Valence-band holes in Cs2H4Pt (space group P42/mnm) was studied in HSE06 with spin–orbit coupling (remark: The holes are so heavy that they may hop rather than move in bands, which the calculation assumes), where its Seebeck coefficient at 300 K (doping 1e+18 per cm³) equals 782 μV/K, its Seebeck coefficient at 300 K (doping 1e+19 per cm³) equals 583 μV/K, its Seebeck coefficient at 300 K (doping 1e+20 per cm³) equals 385 μV/K and its Seebeck coefficient at 300 K (doping 1e+21 per cm³) equals 189 μV/K. Within r²SCAN with spin–orbit coupling, electrons in CaLa2S2F4 (space group I4/mmm) is found to have a Seebeck coefficient at 300 K (doping 1e+18 per cm³) of -455 μV/K, a Seebeck coefficient at 300 K (doping 1e+19 per cm³) of -261 μV/K and a Seebeck coefficient at 300 K (doping 1e+20 per cm³) of -99 μV/K. Within HSE06 with spin–orbit coupling, valence-band holes in Ag2O4Zn (space group I41/a) is found to have a Seebeck coefficient at 300 K (doping 1e+18 per cm³) of 734 μV/K, a Seebeck coefficient at 300 K (doping 1e+19 per cm³) of 536 μV/K, a Seebeck coefficient at 300 K (doping 1e+20 per cm³) of 339 μV/K and a Seebeck coefficient at 300 K (doping 1e+21 per cm³) of 148 μV/K. Within r²SCAN with spin–orbit coupling, valence-band holes in SSe2 (space group P21) is found to have a Seebeck coefficient at 300 K (doping 1e+18 per cm³) of 496 μV/K, a Seebeck coefficient at 300 K (doping 1e+19 per cm³) of 301 μV/K, a Seebeck coefficient at 300 K (doping 1e+20 per cm³) of 132 μV/K and a Seebeck coefficient at 300 K (doping 1e+21 per cm³) of 61 μV/K. Electrons in Bi2(SO4)3 (space group C2/c) was studied in HSE06 with spin–orbit coupling (remark: The electrons are so heavy that they may hop rather than move in bands, which the calculation assumes), where its Seebeck coefficient at 300 K (doping 1e+18 per cm³) equals -704 μV/K, its Seebeck coefficient at 300 K (doping 1e+19 per cm³) equals -506 μV/K, its Seebeck coefficient at 300 K (doping 1e+20 per cm³) equals -307 μV/K and its Seebeck coefficient at 300 K (doping 1e+21 per cm³) equals -114 μV/K. Within r²SCAN with spin–orbit coupling, valence-band holes in filled skutterudite As12Os4Th (remark: The undoped crystal's own electrons and holes change the coefficient by 10 μV/K or more up to 10¹⁸ per cm³ at 600 K and up to 10¹⁹ at 900 K, and the second set's often at heavier doping and lower temperature too. Those values hang on the gap, and on giving electrons and holes the same relaxation time. r2SCAN usually makes a gap too narrow. HSE06 gives these bands a gap of 0.65 eV) is found to have a Seebeck coefficient at 300 K (doping 1e+18 per cm³) of 359 μV/K, a Seebeck coefficient at 300 K (doping 1e+19 per cm³) of 175 μV/K and a Seebeck coefficient at 300 K (doping 1e+20 per cm³) of 63 μV/K. Within r²SCAN with spin–orbit coupling, holes in Ba3Ti2O7 (space group I4/mmm) is found to have a Seebeck coefficient at 300 K (doping 1e+18 per cm³) of 810 μV/K, a Seebeck coefficient at 300 K (doping 1e+19 per cm³) of 612 μV/K, a Seebeck coefficient at 300 K (doping 1e+20 per cm³) of 413 μV/K and a Seebeck coefficient at 300 K (doping 1e+21 per cm³) of 215 μV/K. Valence-band holes in GaLuO3 (space group P63/mmc) was studied in HSE06 with spin–orbit coupling, where its Seebeck coefficient at 300 K (doping 1e+18 per cm³) equals 574 μV/K, its Seebeck coefficient at 300 K (doping 1e+19 per cm³) equals 378 μV/K, its Seebeck coefficient at 300 K (doping 1e+20 per cm³) equals 193 μV/K and its Seebeck coefficient at 300 K (doping 1e+21 per cm³) equals 65 μV/K. Within HSE06 with spin–orbit coupling, electrons in BaSrGeO4 (space group P212121) is found to have a Seebeck coefficient at 300 K (doping 1e+18 per cm³) of -374 μV/K, a Seebeck coefficient at 300 K (doping 1e+19 per cm³) of -186 μV/K and a Seebeck coefficient at 300 K (doping 1e+20 per cm³) of -55 μV/K. N-type conduction in O6Sr3Y2 (space group I4/mmm) was studied in HSE06 with spin–orbit coupling, where its Seebeck coefficient at 300 K (doping 1e+18 per cm³) equals -377 μV/K, its Seebeck coefficient at 300 K (doping 1e+19 per cm³) equals -188 μV/K and its Seebeck coefficient at 300 K (doping 1e+20 per cm³) equals -56 μV/K. Within HSE06 with spin–orbit coupling, n-type conduction in InSbTe2 (space group R3m) is found to have a Seebeck coefficient at 300 K (doping 1e+18 per cm³) of -10 μV/K, a Seebeck coefficient at 300 K (doping 1e+19 per cm³) of -24 μV/K, a Seebeck coefficient at 300 K (doping 1e+20 per cm³) of -56 μV/K and a Seebeck coefficient at 300 K (doping 1e+21 per cm³) of -40 μV/K. Within r²SCAN with spin–orbit coupling, holes in YCuS2 (space group P212121) (remark: The undoped crystal's own electrons and holes change the coefficient by 10 μV/K or more up to 10¹⁸ per cm³ at 900 K, and the second set's often at heavier doping and lower temperature too. Those values hang on the gap, and on giving electrons and holes the same relaxation time. r2SCAN usually makes a gap too narrow. HSE06 gives these bands a gap of 2.10 eV) is found to have a Seebeck coefficient at 300 K (doping 1e+18 per cm³) of 582 μV/K, a Seebeck coefficient at 300 K (doping 1e+19 per cm³) of 386 μV/K, a Seebeck coefficient at 300 K (doping 1e+20 per cm³) of 211 μV/K and a Seebeck coefficient at 300 K (doping 1e+21 per cm³) of 94 μV/K. N-type conduction in AgInSeTe (space group I212121) was studied in r²SCAN with spin–orbit coupling (remark: The undoped crystal's own electrons and holes change the coefficient by 10 μV/K or more up to 10¹⁸ per cm³ at 900 K, and the second set's often at heavier doping and lower temperature too. Those values hang on the gap, and on giving electrons and holes the same relaxation time. r2SCAN usually makes a gap too narrow. HSE06 gives these bands a gap of 0.81 eV), where its Seebeck coefficient at 300 K (doping 1e+18 per cm³) equals -157 μV/K and its Seebeck coefficient at 300 K (doping 1e+19 per cm³) equals -53 μV/K. Within r²SCAN with spin–orbit coupling, n-type conduction in H4LiN2Rb (space group Pnma) is found to have a Seebeck coefficient at 300 K (doping 1e+18 per cm³) of -400 μV/K, a Seebeck coefficient at 300 K (doping 1e+19 per cm³) of -209 μV/K and a Seebeck coefficient at 300 K (doping 1e+20 per cm³) of -68 μV/K. Electrons in Ag6SiO4(SeO4) (space group I41/amd) was studied in HSE06 with spin–orbit coupling, where its Seebeck coefficient at 300 K (doping 1e+18 per cm³) equals -426 μV/K, its Seebeck coefficient at 300 K (doping 1e+19 per cm³) equals -234 μV/K and its Seebeck coefficient at 300 K (doping 1e+20 per cm³) equals -77 μV/K. Within r²SCAN with spin–orbit coupling, valence-band holes in Ba2MoO6Sr (space group I4/m) (remark: The holes are so heavy that they may hop rather than move in bands, which the calculation assumes) is found to have a Seebeck coefficient at 300 K (doping 1e+18 per cm³) of 795 μV/K, a Seebeck coefficient at 300 K (doping 1e+19 per cm³) of 597 μV/K, a Seebeck coefficient at 300 K (doping 1e+20 per cm³) of 399 μV/K and a Seebeck coefficient at 300 K (doping 1e+21 per cm³) of 200 μV/K.